Simulation summary

Task: estimate the B2GP-PLYP-D3(BJ)//ωB97X-D3(BJ) result for the gas-phase dissociative electron attachment e⁻ + hmds → (CH3)3SiN + SiMe3⁻ (parent molecule: bis(trimethylsilyl)aminyl radical) (remark: not checked against measurements).
Answer: thermochemical threshold energy at 0 K 3.60 eV

Q: What does rev-vdW-DF2 give for an ordered monolayer of the thiol C11H24OS (R-SH → RS* + H*, R = 11-hydroxyundecyl, H* on a surface anion) on bare α-Al$_{2}$O$_{3}$(0001) slab (remark: not checked against measurements; a small difference, which magnifies errors)?
A: The reaction energy per added molecule (on going from 2.56 to 3.41 per nm², negative if favourable) is -2.6 eV and the reaction energy per added molecule (on going from 3.41 to 5.11 per nm², negative if favourable) is -2.3 eV.

Q: What does ωB97M-V/SMD//B3LYP-D4 give for the seventh intermediate in the aqueous cleavage of the Si-N bond of SiF2-NH in the ring SiF2NH(SiH2NH)2 (a cluster model of silicon nitride) by acid hydrolysis with H3O⁺ (3 further explicit waters, etchant at 1 mol/L, associative path; at this point: adduct)?
A: The Si-N Wiberg bond order (bond to the leaving group) is 0.42, the intrinsic atomic orbital charge on the central Si is 1.88 e and the intrinsic atomic orbital charge on the leaving N is -0.94 e.

Q: What does HISS + transition-state theory with a kT/h prefactor give for an O vacancy near where Al$_{2}$O$_{3}$ meets the (0001) face of 4H-SiC (0.8 Å into the amorphous Al2O3 from interface 1, the Si face, (0001), of 4H-SiC against Al2O3, total charge +1, reaction: H in the O vacancy → the vacancy + H on a nearby anion) (remark: one path at one site in one model; not checked against measurements)?
A: The log10 of the zero-point-corrected forward rate per second (at 125 °C) is -22.6 and the log10 of the zero-point-corrected forward rate per second (at 400 °C) is -7.9.

Q: What does r2SCAN+rVV10 with PBEsol's Born charges and ε∞ give for rutile TiO$_{2}$ codoped with 1 Mg_Ti and 2 Ta_Ti per 16 f.u. (most stable configuration found, fully relaxed cell, monoclinic Cm, parent rutile axes with a ≤ b, monodomain, constant strain, T = 0 K) (remark: this method missed its lab check; the rutile cell can't hold a distortion that may lower it; a very soft mode makes the permittivity uncertain along one axis; functionals disagree on how polar it is; the cell is polar, so this may be a frozen ferroelectric's response; undoped rutile TiO2 comes out much too soft)?
A: The lowest principal static permittivity is 145, the middle principal static permittivity is 188 and the highest principal static permittivity is 510.

Q: What does ωB97M-V/C-PCM//B3LYP-D4 with no outer waters give for the reaction [Pb(HO$_{2}$)(H$_{2}$O$_{2}$)(OH)] + HO$_{2}$⁻ ⇌ [Pb(HO$_{2}$)$_{3}$]⁻ + H$_{2}$O in aqueous solution (ligand, in any protonation state: peroxide) (remark: the same calculation in ωB97M-V/SMD missed its lab check)?
A: The log10 of the binding constant at 25 °C is 14.3.

Task: estimate the RPBE//rev-vdW-DF2 result for BH$_{3}$(a) → BH$_{2}$(a) + H(a) on the Mo(110) surface with a preadsorbed fluorine density of 7.1 atoms/nm² (in-plane cell area 1.12 nm²) (remark: the layer rearranges into a higher form than its reference, and a lower one may exist).
Answer: activation barrier from the adsorbed reactant 0.40 eV, reverse activation barrier from the separately adsorbed products 0.36 eV and energy of the transition state less that on the clean surface, both relative to the gas 0.92 eV

Task: estimate the PBEsol at r2SCAN's lattice result for N on O's site in bixbyite In2O3 (space group Ia-3) (charge -1, C1 symmetry).
Answer: mean distance from N to 4 In neighbours (for the defect's N) 2.132 Å

Task: estimate the ωB97M-V//ωB97X-D3(BJ) result for gaseous ZrCp(NH2) (name: amido(cyclopentadienyl)zirconium) (remark: the singlet is spin-contaminated, so the true gap is probably about twice this).
Answer: electronic energy of the singlet relative to the triplet 0.11 eV

Q: What does r2SCAN-D4/SMD//B3LYP-D4 give for Si–O bond hydrolysis of Si(CH$_{3}$)$_{3}$-OCH$_{2}$CH$_{3}$ in water (3 additional explicit water molecules, pure water, direct pathway without an adduct) (remark: this method missed its lab check)?
A: The Gibbs energy of the reactant complex relative to the separated reactants (25 °C) is 16.1 kJ/mol, the Gibbs energy of the transition state relative to the separated reactants (Si-O forms, Si-O breaks and 4 H transfers, 25 °C) is 133.3 kJ/mol and the Gibbs energy of the product complex relative to the separated reactants (25 °C) is 9.6 kJ/mol.

Q: What does LAK on r2SCAN geometries give for a Zn atom (bonded to 4 O; 3.90 Å from the defect) at an O vacancy (charge 0; the missing O was bonded to 1 In and 3 Zn; nearest metals Zn at 1.8 Å, Zn at 1.8 Å, Zn at 1.8 Å, In at 2.2 Å and Zn at 3.1 Å) in a-In-Zn-O (cation ratio In:Zn = 1:3) (remark: such values missed their lab check; a learned potential made the glass; includes a lasting rearrangement of the glass)?
A: The quadrupole coupling C_Q of ⁶⁷Zn is -19.3 MHz.

Q: What does r2SCAN-D4//ωB97X-D3(BJ) give for the gas-phase dissociative ionization e⁻ + HfCp2Me2 → HfCp2Me + CH3⁺ + 2 e⁻ (remark: not checked against measurements)?
A: The thermochemical threshold energy at 0 K is 12.83 eV.